| Crystal | Symmetry | System | Method | Result | experiment |
|---|---|---|---|---|---|
| rock-salt yttrium mononitride | Fm-3m, no. 225 | non-spin-polarized | r2SCAN | theoretical density 5.82 g/cm³; atomization energy per atom 6.41 eV/atom | YN (Fm-3m): density = 5.9 g/cm³, cohesive energy = 1197 kJ/mol (heats of formation) |
| double perovskite NbScCa2O6 | - | - | r2SCAN | theoretical density 4.28 g/cm³; energy relative to the most stable decomposition products -25 meV per atom; atomization energy per atom 6.59 eV/atom | - |
| InAgGeS4 | I-4, no. 82 | - | r2SCAN+rVV10 | theoretical density 4.40 g/cm³; energy relative to the most stable decomposition products -5 meV per atom; atomization energy per atom 3.67 eV/atom | - |
| Ni3Zn4Mg24SrO32 | I4/mmm, no. 139 | - | r2SCAN+U | theoretical density 4.37 g/cm³; energy relative to the most stable decomposition products 53 meV per atom | - |